{"formula": "a-SiO₂ (4.1 OH/nm²)", "case": "reaction [C7H5O2]* + MoCl5 → Cl* + [C7H5O2]MoCl4 at a full inhibitor layer of benzoic acid (bound by PhCOOH + OH* → C7H5O2* + H2O; 3.4 per nm²), 1.45 nm² of surface per supercell", "xc": "r2SCAN+rVV10", "remark": "not checked against measurements; one patch of a glass that a learned potential made; the slab has a lower form", "transition-state energy (relative to the separated reactants) [eV]": 1.46, "activation barrier (from the adsorbed state) [eV]": 2.18, "reaction energy (from the separated reactants to the adsorbed products) [eV]": -1.03, "reaction energy (from the separated reactants to the separated products) [eV]": -0.07}